DFT results

Within DFT (r2SCAN), the (0001) surface of Zr3C2 [R-3c] (5.4 Å film) is found to have a γ_surf of 2.51 J m-2.
the (0001) Pt2Sn3 surface [P63/mmc] (19.5 Å film) was studied in DFT-PBEsol, where its work function φ equals 4.00 eV.
Within PW91, a sheet of BiSb3Te6 [Cm] (2 layers) is found to have an ionization potential (IP) of 4.79 eV.
the (10-10) Al5InN6 surface [P31m] (14.4 Å film) was studied in DFT (LDA), where its ionization potential (IP) equals 6.28 eV.
the (11-20) La2Ni2I surface [P-6m2] (8.1 Å film) was studied in DFT-PBEsol, where its average nearest-neighbor distance ⟨dNN⟩ equals 2.698 Å, its distance between the top and bottom atomic planes of the slab equals 6.422 Å and its min. internuclear distance equals 2.305 Å.
A neutral nitrogen interstitial defect (N_i) in zirconium trichloride [P63/mcm] (24-atom cell, Cl-rich) was studied in PET-OMat-S (machine-learned potential) (remark: doubtful: it includes the strain energy of another functional's geometry), where its formation enthalpy equals 1.85 eV.
Within HSE06@PBE, a thin film exposing the (101) face of zinc thiogallate (about 9 Å thick (on the ordered crystal's own axes), with Te for the outermost S) is found to have a calculated energy band gap of 2.41 eV.
Within DFT-PBEsol, the (10-10) Mg6SeTe5 surface [P-3m1] (3.6 Å film) is found to have a calculated lowest direct bandgap of 0.413 eV.
Hf3Ge2 [P4/mbm] was studied in vdW-DF-C09, where its DOS within ~0.4 eV of EF equals 0.637 states/eV per atom.
Within DFT (r2SCAN), a substitutional hydrogen impurity at the oxygen site (HO) in gallium(III) oxide [Ia-3] (1 in 24) is found to have an energy of substitution of 5.70 eV.
Within HSE06@PBE, a thin film exposing the (0001) face of rhodium sesquisulfide (about 8 Å thick, with Ir for the outermost Rh) is found to have an EA of 5.20 eV.
A (110)-oriented surface of thortveitite (scandium disilicate) [C2/m] (15.2 Å film) was studied in DFT-PBE (remark: doubtful: it includes the strain energy of another functional's geometry), where its γ_surf equals 0.78 J m-2.